Calculated properties

With r2SCAN, we obtain for a Ga atom (with a share of the trapped electrons; neighbours O at 1.85, 1.88 and 1.98 Å; nearest metal In at 2.88 Å; 1.82 Å from the defect) at an O vacancy (charge 0; the missing O was bonded to 1 In and 2 Ga; nearest metals In at 1.7 Å, Ga at 1.8 Å, Ga at 2.6 Å, Ga at 3.1 Å and In at 3.8 Å) in amorphous indium gallium zinc oxide with an atomic ratio of In:Ga:Zn = 3:2:1 (remark: a learned potential made the glass) a gain of s electrons in the atom's sphere (relative to the same atom without the defect) of 0.10. Calculations on a Ga atom (with a share of the trapped electrons; neighbours O at 1.83, 1.94 and 1.98 Å; nearest metal In at 2.72 Å; 3.02 Å from the defect) at an O vacancy (charge 0; the missing O was bonded to 2 In, 1 Ga and 1 Zn; nearest metals In at 2.3 Å, In at 2.4 Å, Zn at 2.5 Å, Ga at 3.0 Å and Zn at 3.2 Å) in amorphous indium gallium zinc oxide with an atomic ratio of In:Ga:Zn = 2:1:3 with r2SCAN (remark: a learned potential made the glass) yield a gain of s electrons in the atom's sphere (relative to the same atom without the defect) of 0.11. Calculations on a Ga atom (with a share of the trapped electrons; neighbours O at 1.88, 1.88 and 1.93 Å; nearest metal Ga at 2.78 Å; 1.5 Å from the defect) at an O vacancy (charge 0; the missing O was bonded to 2 In and 2 Ga; nearest metals Ga at 1.5 Å, In at 1.8 Å, In at 2.2 Å, Ga at 2.5 Å and Ga at 3.7 Å) in amorphous indium-gallium oxide (1:2 In:Ga) with r2SCAN (remark: a learned potential made the glass) yield a gain of s electrons in the atom's sphere (relative to the same atom without the defect) of 0.09. Calculations on a Zn atom (with a share of the trapped electrons; neighbours O at 1.97, 2.05 and 2.12 Å; nearest metal In at 2.60 Å; 2.46 Å from the defect) at interstitial H (charge -1; as a hydroxyl; nearest metals Zn at 2.5 Å, Zn at 2.5 Å, Zn at 2.7 Å, Ga at 2.8 Å and In at 3.1 Å) in amorphous In-Ga-Zn oxide (In:Ga:Zn = 1:1:2) with r2SCAN (remark: a learned potential made the glass; it may ionize in a larger cell; metals trap two of the electrons, and in HSE06 such forms are almost never as stable as charge +1; includes a lasting rearrangement of the glass) yield a gain of s electrons in the atom's sphere (relative to the same atom without the defect) of 0.10. With r2SCAN, we obtain for a Zn atom (with a share of the trapped electrons; neighbours O at 1.97, 1.97 and 2.03 Å; nearest metal Zn at 2.77 Å; 1.75 Å from the defect) at an O vacancy with one H 2.3 Å away (charge -1; as H on metal; the missing O was bonded to 1 In and 3 Zn; the metals nearest to the vacant site are In at 1.5 Å, Zn at 1.7 Å, Zn at 1.9 Å, Zn at 2.4 Å and Zn at 3.4 Å) in amorphous indium-zinc oxide (1:1 In:Zn) (remark: a learned potential made the glass; it may ionize in a larger cell; metals trap two of the electrons, and in HSE06 such forms are almost never as stable as charge +1) a gain of s electrons in the atom's sphere (relative to the same atom without the defect) of 0.05. With r2SCAN, we obtain for a Zn atom (with a share of the trapped electrons; neighbours O at 1.98 and 2.07 Å; H at 1.69 Å; nearest metal Ga at 2.58 Å; 1.67 Å from the defect) at an O vacancy with one H 2.9 Å away (charge -1; as H on metal; the missing O was bonded to 1 Ga and 3 Zn; the metals nearest to the vacant site are Zn at 1.7 Å, Ga at 1.7 Å, Zn at 1.7 Å, Zn at 2.6 Å and Zn at 2.9 Å) in amorphous indium gallium zinc oxide with an atomic ratio of In:Ga:Zn = 1:3:6 (remark: a learned potential made the glass; metals trap two of the electrons, and in HSE06 such forms are almost never as stable as charge +1) a gain of s electrons in the atom's sphere (relative to the same atom without the defect) of 0.07. With r2SCAN, we obtain for an In atom (with a share of the trapped electrons; neighbours O at 2.15, 2.16, 2.21, 2.21 and 2.32 Å; nearest metal In at 2.96 Å; 2.12 Å from the defect) at an O vacancy (charge 0; the missing O was bonded to 4 In; nearest metals In at 1.8 Å, In at 2.1 Å, In at 2.2 Å, In at 2.8 Å and In at 3.5 Å) in amorphous indium gallium zinc oxide with an atomic ratio of In:Ga:Zn = 4:1:1 (remark: a learned potential made the glass; includes a lasting rearrangement of the glass) a gain of s electrons in the atom's sphere (relative to the same atom without the defect) of 0.05. Calculations on an In atom (with a share of the trapped electrons; neighbours O at 2.15, 2.18, 2.23, 2.53 and 2.65 Å; nearest metal Zn at 3.13 Å; 1.75 Å from the defect) at an O vacancy (charge 0; the missing O was bonded to 2 In and 2 Zn; nearest metals In at 1.6 Å, In at 1.8 Å, Zn at 2.3 Å, Zn at 2.5 Å and Zn at 3.2 Å) in amorphous In-Ga-Zn oxide (In:Ga:Zn = 3:1:1) with r2SCAN (remark: a learned potential made the glass; includes a lasting rearrangement of the glass) yield a gain of s electrons in the atom's sphere (relative to the same atom without the defect) of 0.10.